First-principles data

* BaCr(BO₃)₂ [P1̄]: r2SCAN+U shifted to the HSE06 gap linear absorption coefficient (direct transitions, 589 nm) 14 per μm
* barium iron chromium oxide BaFeCr₂O₈ [P1̄]: r2SCAN+U shifted to the HSE06 gap linear absorption coefficient (direct transitions, 589 nm) 4.9 per μm
* TlRuO₄Cl [C2/m]: r2SCAN+rVV10 shifted to the HSE06 gap linear absorption coefficient (direct transitions, 589 nm) 15 per μm
* α-AgSO₄ [C2/c]: r2SCAN shifted to the HSE06 gap linear absorption coefficient (direct transitions, 589 nm) 40 per μm